| Compound | Symmetry | System | Theory | Remark | Result |
|---|---|---|---|---|---|
| Al_N in an MIM capacitor (orthorhombic Hf$_{0.5}$Zr$_{0.5}$O$_2$ insulator, TiN(111) electrodes) | - | in the electrode's outer plane at interface 1, at a site bonded to 6 Ti, 6.3×10¹³ per cm² | DFT-r2SCAN | one site in one model; the defect moves or rebonds away from this site; includes another atom's leaving its site; includes a wider rearrangement of the stack; the oxide holds a little charge at the Fermi level; only its sign was checked against measurements | change in electron barrier height, ΔΦ$_B$,n (positive = higher EWF) -0.01 eV |
| clean Si(001)-2×1 | - | band of the rock of SbH2 bonded to Si (one mode per cell) at the reacting site after the step SbH3(g) → SbH2* + H* (at the two atoms of one dimer (bare Si and bare Si)), 2.4 nm² cell | rev-vdW-DF2 | not checked against measurements; the product may have lower forms | I$_{IR}$ per cell (E ⊥ surface) 4.5 km/mol |
| N on O's site in amorphous InGaZnO4 (cooled at 270 K/ps) | - | at an O site originally bonded to Ga at 1.83 Å, Zn at 2.02 Å, In at 2.14 Å, In at 2.21 Å | DD-PBE0 | a learned potential made the glass; not checked against measurements, and a related check on crystals missed; a single hole may be bound too weakly; one site in one model | effective correlation energy U -0.02 eV |
| a (100) superlattice of anatase TiO2 and ZrO2 | - | 1 and 1 cation planes in turn, stress-free, space group P21/m, the ideal anatase cell's axes, single domain at 0 K and fixed strain | r2SCAN+rVV10 with PBEsol's Born charges and ε∞ | this method missed its lab check | lowest principal value of the static dielectric constant κ 12.9; middle eigenvalue of ε$_{static}$ 28.0; max. principal static k-value 38.5 |
| clean Ru(0001) surface | - | isopropoxodimethylaluminium adsorbed on a full inhibitor layer of acetylacetone (enol) (bound by Hacac → C5H7O2* + ½ H2; 2.5 per nm²), less one molecule per cell,, 1.57 nm² cell | r2SCAN+rVV10 | not checked against measurements | E$_{ads}$ of the molecule (negative = bound) -1.74 eV |
| amorphous In-Ga-Zn oxide (In:Ga:Zn = 2:1:1) | - | In atom (bonded to 6 O; 3.68 Å from the defect) at an O vacancy (charge +2; the missing O was bonded to 2 In and 2 Zn; nearest metals Zn at 2.2 Å, Zn at 2.4 Å, In at 2.5 Å, In at 2.7 Å and Ga at 2.9 Å) | DFT-r2SCAN | such values missed their lab check, which had only other elements; a learned potential made the glass; includes a lasting rearrangement of the glass; the sign means little, as η is near 1 | ¹¹⁵In quadrupole coupling C_Q (eQV_zz/h) -138 MHz; electric-field-gradient (EFG) asymmetry η 0.97 |
| argutite (GeO$_2$) | - | molybdenum on the germanium site, in its lowest form at each charge | DFT-r2SCAN | the supercell may bias an open shell's anisotropy; not checked against measurements | sensitivity of the defect formation energy to biaxial tensile strain in the (001) plane, charge state +1, electron chemical potential at the VBM -55 meV/%; rate of change of formation energy with axial tensile strain, stress applied along [100] only, charge +1, electron chemical potential at the valence band maximum -15 meV/% |
| HfO$_2$(-111) (monoclinic, hydroxylated, 2.3 terminal OH nm⁻² + 2.3 bridging OH nm⁻²) | - | C atom (bonded to H and 2 C; one of 5 alike) of intact adsorbed PhSH, coverage 0.76 per nm² | r2SCAN ΔSCF on r2SCAN+rVV10 geometries | its lab check passed, but had no case like this | C 1s BE (vs. E$_{vac}$ of the adsorbate-free surface, one-point calibration to experiment) 289.74 eV |
| W impurity at the Σ5 (310)[001] symmetric tilt grain boundary in face-centered cubic Ir | - | substituting on the most open Ir site, one solute atom per 0.94 nm² | DFT-r2SCAN | this method missed its lab check | energy change on moving the solute from a substitutional site in bulk Ir to the segregation site 0.35 eV |
| α-cristobalite SiO2(101) with 4.9 single silanols per nm² | - | band of the antisymmetric Mo-Cl stretch of Cl bonded to Mo (the lower in wavenumber of 2 such; one mode per cell) at the reacting site before the step O-MoCl4* + H2O + H2O → O-MoCl3(OH)* + HCl + H2O (earlier: MoCl5 binds at O-H and loses Cl as HCl), 1.6 nm² cell | DFT-PBEsol | - | mean length of the bonds involved in the stretch 2.277 Å |
| dissociative ionization of gaseous Ta(NH$_2$)$_2$ to Ta(NH$_2$)⁺ + NH$_2$ + 2e⁻ by electron impact | - | - | ωB97M-V//ωB97X-D3(BJ) | not checked against measurements; a ground state's spin is unsure | 0 K thermochemical threshold energy 11.39 eV |
| the second transition state in the aqueous oxidation of the Si-C bond of Si(OH)3-CH2SiH3 (a cluster model of SiC or SiCO) by HO2⁻ | - | 3 further explicit waters, etchant at 1 mol/L, multistep oxidation; at this point: C-O forms, Si-C breaks, O-O breaks and H transfer | ωB97M-V/SMD//B3LYP-D4 | probably too high, as this functional overestimates saddles with a long O-O bond | Wiberg bond index of the Si–C bond to the leaving group 0.42; IAO-derived charge of the silicon center 1.83 e; leaving-carbon IAO charge -0.98 e |
| tetragonal (P42/nmc) HfO2 with Y on 6.25% of the cation sites and compensating vacancies on 1.56% of the O sites | - | clamped to the polar phase's (111) plane at -3% biaxial strain, in its own lowest orientation, one quasi-random Hf30Y2O63 cell | DFT-r2SCAN | not checked against measurements; the tetragonal cell is distorted, and is tetragonal only on average | computed E$_g$ (counting any defect levels) 4.27 eV |
| α-Al$_2$O$_3$ | R-3c | phosphorus on the oxygen site, net spin 0 μB at charge +7 and 1 μB at charge +6 | DD-r2SCAN | it has rearranged away from the named sites; one charge is never the lowest (negative U); the same atoms are lower as another defect; an unsure charge correction; such values missed their lab check | vertical emission energy for radiative electron capture at charge state +7 3.95 eV; vertical photoionization energy for electron emission from charge state +6 7.62 eV; vertical optical emission energy, defect to valence band, charge +6 before capture 2.53 eV; vertical optical ionization energy, hole to the valence band, initial charge state +7 6.20 eV |
| dissociative electron ionisation of an isolated ReOF$_3$ molecule giving neutral ReF$_3$, O⁺ and 2 outgoing electrons | - | - | ωB97M-V//ωB97X-D3(BJ) | not checked against measurements | 0 K thermochemical threshold energy 19.77 eV |
| surface reaction SiHCl$_3$_ads → SiCl$_3$_ads + H_ads on tetragonal MoSi$_2$(110) terminated by both Mo and Si atoms | - | - | RPBE//rev-vdW-DF2 | not checked against measurements | surface reaction energy ΔE, each adsorbate in its own cell 0.16 eV |
| a shorted capacitor of polar (Pca21) ZrO2 (001) between Ag(111) electrodes | - | 8 cation planes thick, fcc Ag strained to fit the film, abrupt single-domain model, polarization counted from cubic fluorite | r2SCAN+rVV10 | not checked against measurements | mean out-of-plane polar cation–anion displacement δ$_z$ in the bulk crystal 0.29 Å |
| the third transition state in the aqueous cleavage of the Ga-P bond of Ga(OH)2(H2O)-PH2 (a cluster model of GaP) by HF | - | 1 further explicit water, etchant at 1 mol/L, a path on which the metal first binds the new group; at this point: Ga-P breaks | ωB97M-V/SMD//B3LYP-D4 | - | Wiberg bond index of the Ga–P bond to the leaving group 0.05; IAO-derived charge of the gallium center 1.42 e; leaving-phosphorus IAO charge 0.05 e |
| a-La$_2$O$_3$/a-SiO$_2$ stack | - | Si atom (bonded to 4 O at 1.61 to 1.66 Å; 0.5 Å into the amorphous La2O3 from the interface) in a stack | HSE06 ΔSCF | atoms' shifts narrowly missed their lab check; one small model of the interface; the frozen core made Si's shifts 12% too large in test molecules; includes this model's interface dipole | Si 2p XPS peak shift towards higher binding energy from the average position inside the amorphous SiO$_2$ -1.71 eV |
| gaseous N2 | - | 10 Pa in 100 Pa of N2 | unimolecular rate theory on ωB97M(2)//PBE0-D3(BJ) | the same calculation in ωB97M-V missed its lab check on main-group rates | log k upper limit (base 10, k in s⁻¹) for total one-step unimolecular decomposition at 100 °C -123.5; log k upper limit (base 10, k in s⁻¹) for total one-step unimolecular decomposition at 200 °C -96.0; log k upper limit (base 10, k in s⁻¹) for total one-step unimolecular decomposition at 300 °C -78.2; log k upper limit (base 10, k in s⁻¹) for total one-step unimolecular decomposition at 400 °C -65.6 |
| the gas-phase dissociative ionization e⁻ + WSCl2 → WCl2⁺ + S + 2 e⁻ | - | - | PBE0-D3(BJ)//ωB97X-D3(BJ) | not checked against measurements; a ground state's spin is unsure | 0 K thermochemical threshold energy 13.53 eV |
| gadolinium-doped wurtzite AlN (25% of cation sites) | - | stress-free, one quasi-random Al36Gd12N48 cell | DFT-HSE06 | the same calculation in r2SCAN+rVV10 missed its lab check | electromechanical coupling factor kt² 8.9 % |
| isolated neutral N–N diatomic system | - | lowest electronic state found, relative to the separate atoms | scalar-relativistic CCSD(T) | not checked against measurements; less sure, as one determinant describes the pair poorly | V(r = 0.3 Å) 519.5 eV |
| zinc-blende AlAs | F-43m | O on As's site, in its lowest form at each charge | DFT-HSE06 | not checked against measurements | algebraically smallest eigenvalue of P$_{ij}$, the elastic dipole tensor, in the 0 charge state (positive if the crystal expands) -14.9 eV; intermediate eigenvalue of the elastic dipole tensor in charge state 0 (positive for lattice expansion) -14.9 eV; highest principal component of the elastic dipole tensor, P$_{max}$ (charge state 0, positive for expansion of the host) -1.7 eV |
| beta-Si$_3$N$_4$ | - | rhodium on the silicon site, net spin 1 μB at charge -2 and 0 μB at charge -3, in a metastable form at charge -2 | DD-r2SCAN | one charge is never the lowest (negative U); the spin is unsure | mass-weighted atomic displacement between the relaxed -2 and -3 charge states 8.43 amu^½ Å; largest atomic displacement between the -2 and -3 charge states 1.13 Å |
| Ta$_3$N$_5$ | Cmcm | carbon in an interstitial position | r2SCAN with HSE06 band edges | a lower state may be missing; such peaks were too low in GaN | free-to-bound emission peak (radiative hole capture, initial q = -2) 1.08 eV |
| Nb- and N-doped o-ZrO$_2$ (Pca2₁), Nb on 3.12% of cation sites and N on 1.56% of anion sites | - | stress-free, one quasi-random Zr31NbO63N cell | DFT-PBEsol | not checked against measurements | Hill bulk modulus, B$_H$ 207 GPa; Hill average of the shear modulus, μ$_H$ 104 GPa |
| amorphous phase of In-Ga-Zn-O with 3:1:2 cation stoichiometry | - | Ga atom (bonded to 4 O; 3.61 Å from the defect) at interstitial H (charge -1; as H on metal; nearest metals In at 1.7 Å, In at 3.1 Å, In at 3.3 Å, Ga at 3.6 Å and Zn at 3.7 Å) | DFT-r2SCAN | not checked against measurements; a learned potential made the glass; usually not the lowest form at this charge; without the cell's charged background, about 0.2 eV higher per unit of positive charge; with the core hole its sign may differ | Ga 1s XPS binding energy shift (initial-state approximation) referenced to the mean of all Ga sites in the defect-free film 0.07 eV; Ga 1s BE shift (initial state only, same atom, defective minus pristine) -0.01 eV |
| gaseous AlCl2(NHtBu)⁻ | - | doublet, anion of: (tert-butylamido)dichloroaluminium | ωB97X-D3(BJ) | - | minimum Al–Cl distance between central atom and ligand 2.214 Å; longest Al(center)–Cl(ligand) distance 2.230 Å; d(Al–N) 1.830 Å; θ(Cl–Al–Cl) 108 °; min ∠Cl-Al-N 103 °; θ$_{max}$(Cl–Al–N) 111 ° |
| cross-layer F_SV_S complex in suspended monolayer 2H-MoS$_2$ | - | - | DFT-HSE06 | such sites, shapes and spins missed their lab check | net spin magnetic moment (q = +1) 0.0 Bohr magnetons; nearest-neighbour F–Mo distance in charge state +1 2.15 Å; Bader charge on F (q = +1) -0.71 e; net spin magnetic moment (q = 0) 1 Bohr magnetons; nearest-neighbour F–Mo distance in charge state 0 2.16 Å; Bader charge on F (q = 0) -0.72 e |
| gas-phase reaction HfI → Hf + I | - | - | ωB97M-V//PBE0-D3(BJ) | not checked against measurements; spin-orbit coupling is treated only roughly | BDE at 298 K 292.2 kJ/mol; reaction Gibbs energy, Δ$_r$G, at T = 298 K and p = 1 bar 265 kJ/mol; reaction Gibbs energy, Δ$_r$G, at T = 500 K and p = 1 bar 246 kJ/mol; reaction Gibbs energy, Δ$_r$G, at T = 700 K and p = 1 bar 227 kJ/mol |
| gas-phase EI fragmentation SnH$_2$ + e⁻ → [SnH]⁺ + H + 2e⁻ | - | - | CCSD(T)//ωB97X-D3(BJ) | not checked against measurements | 0 K thermochemical threshold energy 9.89 eV |